formula & symmetry & case & functional & nearest-neighbor distance averaged over all atoms [Å] & vertical distance between the film's topmost and bottommost nuclei [Å] & minimum atomic pair distance r$_{min}$ [Å] \\
\hline
Ba2Zn2SiSn & P-6m2 & (11-20) surface, 9.0 Å film & DFT-r2SCAN & 2.753 & 7.353 & 2.377 \\
Ga$_{3}$N$_{2}$P & P3m1 & (11-20) facet, slab thickness = 6.8 Å & DFT-r2SCAN & 1.961 & 6.362 & 1.850 \\